{"formula": "(101) surface of α-cristobalite SiO2 with a single-silanol density of 4.9 nm⁻²", "case": "O atom (in C12H21O5Ti; bonded to O and C; one of 2 alike) of the adsorbed product of the step O-Ti(C5Me5)(OMe)2* + O3 → O-Ti(OMe)2(C5Me5O3)* (earlier: Ti(C5Me5)(OMe)3 binds at O-H and loses OMe as MeOH), coverage 0.61 per nm²", "xc": "r2SCAN+rVV10", "remark": "the product may have lower forms", "oxygen–oxygen bond length [Å]": 1.43, "bonded O–C distance [Å]": 1.46, "height along the surface normal, measured from the adsorbate-free slab's topmost heavy atom [Å]": 3.6}
{"formula": "clean (110)-oriented InP surface", "case": "O atom (bonded to O, and to In of the surface) of intact adsorbed O2, coverage 0.68 per nm²", "xc": "r2SCAN+rVV10", "remark": "a bond of the surface opens", "oxygen–oxygen bond length [Å]": 1.55, "adsorbate–substrate bond distance d(O–In) [Å]": 2.14, "height along the surface normal, measured from the adsorbate-free slab's topmost heavy atom [Å]": -1.1}